Calculated properties

r²SCAN predicts that an AgPd6Ca(113) slab (P4/mmm, tetragonal) has a work function of 4.3 eV.
r²SCAN gives Sc5PS4 (Immm, orthorhombic) a G of 62 GPa and an E of 156 GPa.
r2SCAN+rVV10 predicts that Ge2SeS3 (P2/c, monoclinic) has a mass per unit volume of 3.85 g cm⁻³, a decomposition energy ΔE_d (compound minus competing phases) of 30 meV per atom and a cohesive energy of 3.67 eV/atom.
r²SCAN gives the (110) surface of Mn2AlO6 (Pbcn) a surface energy per unit area of 0.8 J m-2.
r²SCAN predicts that HfMgGe3O9 (R-3, rhombohedral) has a bulk modulus of 219 GPa.
r2SCAN+U predicts that cubic strontium ferrate(IV) has a ΔH_f of -2.2 eV/atom.
r2SCAN, against HSE06's band edges predicts that beryllium substituting for aluminum in SnAlAgSe4 (I-4, tetragonal) has an E_C − E_D of 1.67 eV, an acceptor ionization energy of 0.37 eV, a depth ΔE of the deepest defect level from the closer of E_c and E_v of 0.37 eV, a photon energy ħω_max at the maximum of the defect emission band of 1.74 eV and a classical carrier capture barrier ΔE_b of 9.53 eV.
r²SCAN gives a Cu2ZrAs2(01-12) slab (P-3m1, trigonal) a surface energy per unit area of 0.7 J m-2.
HSE predicts that Mn4Cu7KGe4Se16 (P1, triclinic) has a maximum magnetic moment on an individual atom of 4.43 μB and a μ_0M of 0.00 T.
r²SCAN gives Rh2PdCsTe6 (P-31m, trigonal) a bulk modulus of 39 GPa.
r²SCAN predicts that a Ga2Mo2NbB4(010) slab (Immm, orthorhombic) has a surface energy per unit area of 1.4 J m-2.
r2SCAN+rVV10 gives Ir2N (P6_3/mmc, hexagonal) a computed bandgap of 0.0 eV.
r²SCAN predicts that PtGaSi (R-3m) has a mass per unit volume of 9.77 g cm⁻³, a cohesive energy of 4.96 eV/atom and an electronic DOS g(E_F) of 0.345 per eV per atom.
r²SCAN predicts that ThGe (P63/mmc) has a ΔH_f of -0.7 eV/atom.
r2SCAN+rVV10 predicts that a MgCu2Cs2I6(110) slab (P2_1/m, monoclinic) has a surface energy per unit area of 0.2 J m-2.
r²SCAN gives the (111) surface of Ni2GeSi (P21/m) (no spin) a work function of 4.7 eV.
RPBE gives the (010) surface of Cu2AsSe3 (Fdd2) (remark: relaxed again to a c axis 7% longer than its try's) an E_ads(O) from RPBE of 1.67 eV, an energy of adsorption of OOH (GGA-RPBE) of 4.13 eV and a RPBE adsorption energy difference ΔE_O − ΔE_OOH of -2.46 eV.
r²SCAN gives anticotunnite magnesium germanide a net magnetization of 0.0 Bohr magnetons per atom.
r²SCAN gives the (131) surface of LuNiSi2 (Cmcm) (no spin) a work function of 4.2 eV.
r²SCAN gives an AlGaMo(0001) slab (P3_212, trigonal) (remark: on (0001), with the saddle 0.31 eV below the gas) a r2SCAN activation energy for H2 dissociation from the gas phase of 0 eV.
r²SCAN predicts that the (3-1-24) surface of NaLa7Zr6N14 (R-3) has a work function of 1.7 eV.
In experiments on TaSe2 (α), the density is 8.6 g/cm³. r2SCAN+D4 predicts that tantalum diselenide (Pmma, orthorhombic) has a mass per unit volume of 8.06 g cm⁻³, a decomposition energy ΔE_d (compound minus competing phases) of 55 meV per atom and an electronic DOS g(E_F) of 0.26 per eV per atom.
r2SCAN+rVV10 predicts that Ta24AlLi6Se49 (Cm, monoclinic) has an exfoliation energy of 6.8 meV/Å².
vdW-DF-cx predicts that HfSiTe4 (Cmc2_1, orthorhombic) has a volume per atom of 28 Å³/atom.